La$_2$Mg$_4$NiRu (space group Amm2, no. 38) by r2SCAN meta-GGA => reflectivity for light of wavelength 450 nm 57 %, reflectivity for light of wavelength 550 nm 56 %, reflectivity for light of wavelength 633 nm 57 %, reflectivity for light of wavelength 650 nm 57 %
BaAgSbSe3 (space group P21/m) by r2SCAN+rVV10 => energy separation between the two highest valence bands 0.09 eV
Sr$_6$NiAg (space group P-31c, no. 163) by r2SCAN meta-GGA => V/N 44 A^3/atom
K4EuSi3O9 (space group Ama2) by r2SCAN meta-GGA => n(Si 3p) per atom summed over filled states 0.9, occupied Si 3p band centre relative to the VBM -8.30 eV, n(O 2p) per atom summed over filled states 4.9, occupied O 2p band centre relative to the VBM -6.67 eV